Simulation summary

1. α-quartz SiO₂(0001) surface with 9.7 geminal silanols/nm², band of the O-H stretch of weakly hydrogen-bonded OH bonded to Si (one mode per cell) at the reacting site after the step O-H* + HfCl4 → O-HfCl3* + HCl, 1.4 nm² cell: r2SCAN+rVV10 (remark: such values missed their lab check in r2SCAN+rVV10; the product may have lower forms) harmonic normal-mode frequency 3738 1/cm, harmonic frequency of the deuterated isotopologue (D replacing H) 2723 1/cm